Calculations on Pd6Cu5Ga in Cmmm with r²SCAN yield a nearest-neighbour bond length d(Pd–Cu) of 2.56 Å and a nearest-neighbour bond length d(Pd–Ga) of 2.57 Å.
With r²SCAN, we obtain for PtAs2 (platinum diarsenide) in Pa-3 a nearest-neighbour As–As distance of 2.42 Å and a nearest-neighbour bond length d(Pt–As) of 2.51 Å.
Calculations on CaIn3 in I4/mmm with r²SCAN yield a nearest-neighbour bond length d(Ca–In) of 3.27 Å and a nearest-neighbour In–In distance of 3.27 Å.
Calculations on SrMgCu2H6 in C2/c with r²SCAN yield a nearest-neighbour bond length d(Cu–H) of 1.60 Å, a nearest-neighbour bond length d(Mg–H) of 1.92 Å and a nearest-neighbour bond length d(Sr–H) of 2.46 Å.
With r²SCAN, we obtain for PdPtScSn in F-43m a nearest-neighbour bond length d(Pd–Sn) of 2.84 Å, a nearest-neighbour bond length d(Sc–Pd) of 2.84 Å and a nearest-neighbour bond length d(Sc–Pt) of 2.84 Å.
Calculations on AlCu4Zr5 in P4/mmm with r²SCAN yield a nearest-neighbour bond length d(Zr–Cu) of 2.78 Å and a nearest-neighbour bond length d(Zr–Al) of 2.97 Å.
With r²SCAN, we obtain for AgLa5Si2 in I4/mcm a nearest-neighbour Si–Si distance of 2.49 Å, a nearest-neighbour bond length d(La–Si) of 3.16 Å and a nearest-neighbour bond length d(La–Ag) of 3.37 Å.
Calculations on Ag3F8Pt in C222 with r²SCAN yield a nearest-neighbour bond length d(Pt–F) of 1.94 Å and a nearest-neighbour bond length d(Ag–F) of 2.11 Å.